First-principles data

Task: estimate the r2SCAN result for a near-interface Si dangling bond backed by three O, SiO₂ on Si₀.₇₅Ge₀.₂₅(110) strained to Si (at a depth of 4.3 Å in amorphous SiO₂ from interface 2) (remark: one site in one model; the same calculation in HSE06 missed its lab check).
Answer: +1/0 trap level above the Si₀.₇₅Ge₀.₂₅ valence band edge 0.29 eV